Calculations on the (10-12) surface of VTcSi<sub>4</sub> in P6<sub>4</sub>22, #181 with r2SCAN yield a specific surface energy of 2.1 J/m2.

With r2SCAN, we obtain for the (001) surface of NaCu4Zn5Sn2 in P4/mbm a specific surface energy of 0.7 J/m2.

With r2SCAN, we obtain for the (010) surface of LiSb3O8 in P21/c a specific surface energy of 1.5 J/m2.

Calculations on the (0001) surface of NaY<sub>2</sub>S<sub>3</sub> in P-3m1, #164 with PBEsol yield a specific surface energy of 0.6 J/m2.

Calculations on the (110) surface of La<sub>3</sub>Al<sub>2</sub>B<sub>3</sub>O<sub>12</sub> in Ia-3d, #230 with r2SCAN (remark: perhaps lowered by a distortion) yield a specific surface energy of 0.5 J/m2.

With r2SCAN, we obtain for the (001) surface of AcPd<sub>2</sub>Pb in Pmma, #51 a specific surface energy of 0.5 J/m2.

Calculations on the (113) surface of Dy<sub>16</sub>O<sub>23</sub>(O<sub>2</sub>) in P1, #1 with r2SCAN yield a specific surface energy of 1.1 J/m2.

Calculations on the (102) surface of HfZr3O8 in I-42m with r2SCAN yield a specific surface energy of 1.8 J/m2.

With r2SCAN, we obtain for the (11-21) surface of Be<sub>8</sub>BCl<sub>3</sub>F<sub>16</sub> in P6/m, #175 (remark: perhaps lowered by a distortion) a specific surface energy of 0.2 J/m2.

Calculations on the (10-11) surface of Ti<sub>3</sub>WC<sub>4</sub> in P6<sub>3</sub>/mmc, #194 with PBEsol yield a specific surface energy of 3.1 J/m2.

Calculations on the (104) surface of BaMn<sub>2</sub>Bi<sub>2</sub> in I4/mmm, #139 with r2SCAN+rVV10 (remark: may be polar) yield a specific surface energy of 0.7 J/m2.

With r2SCAN+rVV10, we obtain for the (110) surface of PdPtIn<sub>2</sub> in Fm-3m, #225 a specific surface energy of 1.1 J/m2.

Calculations on the (0001) surface of Ba<sub>2</sub>In<sub>2</sub>Te<sub>3</sub> in R-3m, #166 with r2SCAN+rVV10 yield a specific surface energy of 0.3 J/m2.

With r2SCAN, we obtain for the (100) surface of MgCr<sub>3</sub>N<sub>4</sub> in Pm-3m, #221 a specific surface energy of 1.4 J/m2.

Calculations on a (031)-oriented surface of B6 Cu1 Ni5 in Amm2, no. 38 (no spin) with r2SCAN yield a specific surface energy of 1.7 J/m2.

With r2SCAN, we obtain for the (331) surface of NbFeAs in F-43m, #216 (non-spin-polarized) (remark: may be polar) a specific surface energy of 2.4 J/m2.

Calculations on the (211) surface of chalcopyrite Ga<sub>0.5</sub>Al<sub>0.5</sub>As with r2SCAN yield a specific surface energy of 0.9 J/m2.

Calculations on the (010) surface of LiIrPd3CdZn2 in Cmme with r2SCAN yield a specific surface energy of 1.4 J/m2.

Calculations on the (0001) surface of Zr<sub>3</sub>HgC<sub>2</sub>Sb<sub>2</sub> in R-3m, #166 with r2SCAN yield a specific surface energy of 0.1 J/m2.

Calculations on the (1-11) surface of Ca<sub>15</sub>Sc(BO<sub>3</sub>)(SeO<sub>3</sub>)<sub>15</sub> in P1, #1 with r2SCAN yield a specific surface energy of 0.6 J/m2.

With PBEsol, we obtain for the (211) surface of pyrochlore Y<sub>2</sub>Zr<sub>2</sub>O<sub>7</sub> a specific surface energy of 1.5 J/m2.

With r2SCAN, we obtain for the (01-15) surface of HfW<sub>3</sub>C<sub>4</sub> in R3m, #160 a specific surface energy of 2.9 J/m2.

With r2SCAN+rVV10, we obtain for the (20-21) surface of InRh12Sb10Se13 in P3 a specific surface energy of 1.4 J/m2.

With r2SCAN+D4, we obtain for the (10-3) surface of SbSeBr in P2<sub>1</sub>/m, #11 a specific surface energy of 0.2 J/m2.

Calculations on the (11-20) surface of HoScRe<sub>3</sub>Os in P6<sub>3</sub>mc, #186 with r2SCAN yield a specific surface energy of 2.5 J/m2.

Calculations on the (101) surface of ThSiS4 in I41/acd with r2SCAN yield a specific surface energy of 0.3 J/m2.

Calculations on the (010) surface of GaAl2N3 in Cc with r2SCAN yield a specific surface energy of 2.2 J/m2.

With r2SCAN, we obtain for the (100) surface of GaIrO4 in Cmmm a specific surface energy of 0.7 J/m2.

Calculations on the (10-10) surface of beta-ThSi<sub>2</sub> with r2SCAN+rVV10 yield a specific surface energy of 1.2 J/m2.

Calculations on the (0001) surface of Ti4Pt2C2N in P-3m1 with PBEsol yield a specific surface energy of 1.2 J/m2.

Calculations on the (102) surface of ordered AlSb<sub>0.5</sub>P<sub>0.5</sub> in I-42d, #122 with r2SCAN yield a specific surface energy of 0.8 J/m2.

With r2SCAN+rVV10, we obtain for the (0001) surface of CsPt<sub>3</sub>In<sub>4</sub>Ga<sub>2</sub> in P3m1, #156 a specific surface energy of 0.4 J/m2.